Computed values

We ran HSE06 on a Ti substitutional on Mg complexed with an Al substitutional on Mg in rock-salt MgO (charge +1, spin 1, about C2v symmetry, nucleus: Mg with 6 O at 2.09 to 2.30 Å, 2.98 Å from the atom with the most spin, mean of 2 alike) (remark: the isotropic part lacks core polarization) and found that its smallest-magnitude principal value of the ²⁵Mg hyperfine tensor is -0.08 MHz, its intermediate-magnitude principal value of the ²⁵Mg hyperfine tensor is 0.54 MHz and its principal value of A(²⁵Mg) with the greatest magnitude is 0.55 MHz.